Computed values

- Cu4AgPt2Ru in R-3m, no. 166, +0.5% isotropic strain within the (11-20) plane: r²SCAN net spin moment 0.29 μB per atom
- Ru2Ir9Co in P4/mmm, at 4.5 GPa: r²SCAN net spin moment 0.18 μB per atom
- AlFe3Mn2 in P4/mmm, no. 123: PBEsol+SOC net spin moment 0.85 μB per atom
- CrN in I4/mmm, no. 139, -1% isotropic strain within the (110) plane: r²SCAN net spin moment 0.00 μB per atom
- FeTa5 in Cmmm, no. 65, FM state: r²SCAN net spin moment 0.07 μB per atom
- In3Ir4Fe in P4/mmm, no. 123: HSE06 net spin moment 0.59 μB per atom
- Fe3In in P63/mmc, spins up-up-down: PBEsol+SOC net spin moment 0.32 μB per atom
- CrAgP2S6 in P2/c, no. 13: LDA (remark: not the ground state) net spin moment 0.30 μB per atom
- MoF5 in C2/m, no. 12: LDA net spin moment 0.17 μB per atom
- NbMnSr2O6 in I4/m, no. 87: LDA net spin moment 0.40 μB per atom
- In6NiCoPd4 in I4/mmm, no. 139: PBEsol net spin moment 0.06 μB per atom
- Pd9MnW2 in P4/mmm, no. 123: r²SCAN+rVV10 net spin moment 0.60 μB per atom